Computed values

formula	case	method	remark	result
amorphous SiO2 surface with an OH density of 4.1 nm⁻²	etch step (*O)3SiF + HF(g) + NH3(g) → (*O)2SiF2 + *OH + NH3(g) (HF breaking the Si-O back bond, with NH3 as the proton's relay), at a site where one Si atom starts bonded to F at 1.59, O at 1.60, O at 1.63, O at 1.63 Å, 1.45 nm² cell	HSE06-D3(BJ)//r2SCAN+rVV10	not checked against measurements; a better way to the gas may need less; one patch of a glass that a learned potential made; one site of one small amorphous model; the reference surface relaxed to a lower form; the surface is metastable, as it has a lower form	desorption energy of the gaseous reaction product 0.75 eV
Si(100)-2×1 with both atoms of every dimer capped by a single H	reaction Si-H* + Sb(NMe2)3 → Si-Sb(NMe2)2* + HNMe2 (ligand exchange on a hydrogen-ended surface), 1.18 nm² cell	r2SCAN+rVV10	not checked against measurements; includes a rearrangement after desorption	energy cost of desorbing the gaseous product from the surface -0.11 eV